First-principles data

LAK predicts that ScTi$_4$TaGa$_8$ intermetallic in C2/m, No. 12 ([001] axis strained uniaxially by -3%) has a mean density of states in a window of roughly ±0.4 eV centred on E$_F$ of 0.583 states/eV per atom.
vdW-DF2 predicts that niobium tungsten selenide (NbWSe$_4$) in C2/m, No. 12 (biaxially strained by +1% in the (100) plane) (remark: doubtful) has a mean density of states in a window of roughly ±0.4 eV centred on E$_F$ of 0.470 states/eV per atom.
DFT-r2SCAN gives niobium tungsten molybdenum sulfide (NbWMo$_2$S$_8$) in Cm, No. 8 (at 1.5 gigapascals) (remark: doubtful) a mean density of states in a window of roughly ±0.4 eV centred on E$_F$ of 0.227 states/eV per atom.
DFT (LDA) predicts that hexagonal Mg$_2$Ni (biaxially strained by -1.2% in the (10$\bar{1}$0) plane) has a mean density of states in a window of roughly ±0.4 eV centred on E$_F$ of 0.474 states/eV per atom.
DFT-PBE predicts that TiNbCuRuAl4 in P-4m2 has a mean density of states in a window of roughly ±0.4 eV centred on E$_F$ of 0.649 states/eV per atom.
DFT (LDA) gives AuCu$_3$Sn$_4$ intermetallic in C2, No. 5 (biaxially strained by -1% in the (001) plane) a mean density of states in a window of roughly ±0.4 eV centred on E$_F$ of 0.319 states/eV per atom, an energy difference ΔE with respect to the unstrained lattice of 1.897 meV atom⁻¹ and an avg. in-plane stress (+ = tension) of -1.669 GPa.
GFN1-xTB (tight binding) predicts that Sn$_2$Si$_6$CGe$_7$ in P3m1, No. 156 has a mean density of states in a window of roughly ±0.4 eV centred on E$_F$ of 0.152 states/eV per atom.
optB86b-vdW predicts that Si2CGe in P3m1 (at 8 GPa) has a mean density of states in a window of roughly ±0.4 eV centred on E$_F$ of 0.269 states/eV per atom.
PBE+D3(BJ) gives Nb2Mo2S5Se3 in P3m1 (+0.8% biaxial strain in the (0001) plane) (remark: doubtful) a mean density of states in a window of roughly ±0.4 eV centred on E$_F$ of 0.380 states/eV per atom.
DFT-PBEsol gives Sr$_3$Ru$_2$O$_5$Br$_2$ in I4/mmm, No. 139 (biaxially strained by +1.5% in the (001) plane) a mean density of states in a window of roughly ±0.4 eV centred on E$_F$ of 0.642 states/eV per atom, an energy difference ΔE with respect to the unstrained lattice of 2.787 meV atom⁻¹ and an avg. in-plane stress (+ = tension) of 1.672 GPa.
DFT (LDA) gives Sc2Mo4Al3C3 in Cmcm (+0.8% biaxial strain in the (001) plane) a mean density of states in a window of roughly ±0.4 eV centred on E$_F$ of 0.579 states/eV per atom.
DFT-PBEsol predicts that tantalum aluminum carbide (Ta$_2$Al$_3$C$_4$) in P6$_3$/mmc, No. 194 ([1$\bar{1}$00] axis strained uniaxially by +1%) has a mean density of states in a window of roughly ±0.4 eV centred on E$_F$ of 0.140 states/eV per atom, an energy difference ΔE with respect to the unstrained lattice of 1.249 meV atom⁻¹ and a σ (uniaxial, tension positive) of 3.563 GPa.
DFT-PBE gives GeRuSe$_4$ in Cmmm, No. 65 a mean density of states in a window of roughly ±0.4 eV centred on E$_F$ of 0.850 states/eV per atom.
DFT-PBEsol gives AuCuSn$_2$ intermetallic in P$\bar{3}$m1, No. 164 a mean density of states in a window of roughly ±0.4 eV centred on E$_F$ of 0.326 states/eV per atom.
DFT-PBEsol predicts that zirconium titanium nitride (Zr$_2$TiN$_3$) in P2$_1$/m, No. 11 (biaxially strained by -1% in the (010) plane) has a mean density of states in a window of roughly ±0.4 eV centred on E$_F$ of 0.353 states/eV per atom, an energy difference ΔE with respect to the unstrained lattice of 3.923 meV atom⁻¹ and an avg. in-plane stress (+ = tension) of -5.565 GPa.
vdW-DF-cx predicts that Co$_2$Al$_5$ intermetallic in P6$_3$/mmc, No. 194 has a mean density of states in a window of roughly ±0.4 eV centred on E$_F$ of 0.282 states/eV per atom.
r2SCAN+rVV10 predicts that Sn$_2$Si$_6$C$_7$Ge in P3m1, No. 156 (biaxially strained by +1.6% in the (0001) plane) has a mean density of states in a window of roughly ±0.4 eV centred on E$_F$ of 0.086 states/eV per atom.
TPSS gives ReAl6 in Cmcm (+1.6% uniaxial strain along [100]) a mean density of states in a window of roughly ±0.4 eV centred on E$_F$ of 0.243 states/eV per atom.
DFT-PBEsol predicts that Ti$_2$GaSeS$_2$ in C2, No. 5 has a mean density of states in a window of roughly ±0.4 eV centred on E$_F$ of 0.625 states/eV per atom.
DFT-PBEsol gives Co3PdSi8 in Cmmm a mean density of states in a window of roughly ±0.4 eV centred on E$_F$ of 0.279 states/eV per atom.
optB88-vdW gives Mo3ReS8 in Pmm2 a mean density of states in a window of roughly ±0.4 eV centred on E$_F$ of 0.242 states/eV per atom.
DFT-PBEsol predicts that spinel Co$_3$S$_4$ ([001] axis strained uniaxially by +0.75%) has a mean density of states in a window of roughly ±0.4 eV centred on E$_F$ of 0.599 states/eV per atom, an energy difference ΔE with respect to the unstrained lattice of 0.330 meV atom⁻¹ and a σ (uniaxial, tension positive) of 1.174 GPa.
DFT-r2SCAN predicts that ScAl$_2$B$_3$N$_6$ in P$\bar{6}$m2, No. 187 (at the lattice parameters of GaAl$_2$B$_3$N$_6$) has a mean density of states in a window of roughly ±0.4 eV centred on E$_F$ of 0.127 states/eV per atom.
DFT (LDA) gives GeSi$_5$C$_5$Sn in P3m1, No. 156 (biaxially strained by -2.4% in the (0001) plane) a mean density of states in a window of roughly ±0.4 eV centred on E$_F$ of 0.149 states/eV per atom.